DFT results

DFT-PBEsol run on Ti on the Ir site at the coincidence interface between IrAl(110) and O-terminated α-quartz SiO2(0001), one solute per 1.27 nm² of interface, lattice-matched at 10:6 surface cells with a 0° twist, mismatch strain of 1.4% and -0.6% taken up by SiO2 (remark: not checked against measurements; an idealized interface, with no sites tried inside the SiO2; the partner has distorted) finished: energy change on moving the solute from a substitutional site in bulk IrAl to the most stable segregation site = -4.26 eV
DFT-r2SCAN run on Ag substituting for Ir at the Σ3 (112)[1-10] symmetric tilt grain boundary in IrAl with the CsCl structure, Γ = 1/0.88 atoms/nm² (remark: not checked against measurements) finished: energy change on moving the solute from a substitutional site in bulk IrAl to the most stable segregation site = -0.76 eV